Simulation summary

## rubidium pentasulfide (Rb₂S₅) (space group P2₁2₁2₁)
r2SCAN+rVV10 results
mean Bader basin volume (Rb): 26.8 Å³
mean Bader basin volume (S): 28.1 Å³

## GaRhFeHf (space group F-43m)
DFT (r2SCAN) results
nearest neighbours (Fe–Ga): 2.66 Å
nearest neighbours (Hf–Fe): 2.66 Å
nearest neighbours (Hf–Rh): 2.66 Å

## ZnAu₃ [R1]
DFT (r2SCAN) results
states at Fermi level with spin-orbit coupling: 0.21 per eV per atom

## Sc3ZrZn4 (space group P4/mmm)
DFT (r2SCAN) results
bulk modulus: 89 GPa